The reaction Si-H + CH3OH → Si-OCH3 + H2 of one molecule with one Si-H bond in hydrogenated amorphous silicon carbide (a-SiC:H, 42 at.% H, Si₄₀C₄₄H₆₀ cell) (one representative bond, length 1.48 Å, reacting Si center with 1 H and 3 C neighbors, departing H with 1 Si) was studied in transition-state theory on r²SCAN+rVV10 (remark: not checked against measurements; the glass is a bond-switching model; no tunnelling or back reaction), where its lg A at 900 °C (prefactor A in s⁻¹, incl. ZPVE contribution) equals 13.0. The reaction Si-O + H2S → Si-SH + H-O of one molecule with one Si-O bond in organosilicate glass (SiCOH) with one methyl group to each Si (modelled as Si22C22O33H66) (at one 1.62 Å bond picked as typical, with the attacked Si bonded to 3 O and 1 C, and the leaving O to 2 Si at an angle of 148° to the bond) was studied in transition-state theory on r²SCAN+rVV10 (remark: not checked against measurements; the glass is a bond-switching model; rough, as the saddle's unstable mode wasn't resolved; no tunnelling or back reaction), where its lg A at 900 °C (prefactor A in s⁻¹, incl. ZPVE contribution) equals 11.5. The reaction Si-N + H2S → Si-SH + H-N of one molecule with one Si-N bond in amorphous SiOCN with 11% H (modelled as Si40O40N18C10H14) (at one 1.74 Å bond picked as typical, with the attacked Si bonded to 3 O and 1 N, and the leaving N to 1 H and 2 Si at angles of 107° and 139° to the bond) was studied in transition-state theory on r²SCAN+rVV10 (remark: not checked against measurements; the glass is a bond-switching model; the attacked bond doesn't fully break; no tunnelling or back reaction), where its lg A at 900 °C (prefactor A in s⁻¹, incl. ZPVE contribution) equals 11.5. Within transition-state theory on r²SCAN+rVV10, the reaction Si-H + NH3 → Si-NH2 + H2 of one molecule with one Si-H bond in amorphous Si:H at 10 at.% H concentration (cell composition H₁₂Si₁₀₈) (attack on Si at one representative 1.5 Å bond, its nearest-neighbour distances being 1.50 Å to H and 2.30, 2.32 and 2.32 Å to Si, with the outgoing H attached to 1 Si) (remark: not checked against measurements; a learned potential made the glass; other bonds change too; the highest of 2 saddles; includes the molecule's move from another atom, where it may react more easily; no tunnelling or back reaction) is found to have a lg A at 25 °C (prefactor A in s⁻¹, incl. ZPVE contribution) of 14.4, a log10 of the first-order rate constant in s⁻¹ at 400 °C for a molecule adjacent to the bond of 2.1, a lg A at 400 °C (prefactor A in s⁻¹, incl. ZPVE contribution) of 13.7, a log10 of the first-order rate constant in s⁻¹ at 900 °C for a molecule adjacent to the bond of 6.9 and a lg A at 900 °C (prefactor A in s⁻¹, incl. ZPVE contribution) of 13.5. Within transition-state theory on r²SCAN+rVV10, the reaction Si-O + HF → Si-F + H-O of one molecule with one Si-O bond in non-crystalline La₂Si₂O₇ (at a single typical bond 1.61 Å long, where the attacked silicon has 4 Si–O bonds and the leaving oxygen has 1 O–Si and 3 O–La bonds, the reacting one at 94°, 96° and 145° to the others) (remark: not checked against measurements; a learned potential made the glass; other bonds change too; includes the molecule's move from another atom, where it may react more easily; rough, as the saddle's unstable mode wasn't resolved; the attacked bond doesn't fully break; no tunnelling or back reaction) is found to have a lg A at 25 °C (prefactor A in s⁻¹, incl. ZPVE contribution) of 12.2, a lg A at 400 °C (prefactor A in s⁻¹, incl. ZPVE contribution) of 12.3 and a lg A at 900 °C (prefactor A in s⁻¹, incl. ZPVE contribution) of 12.3.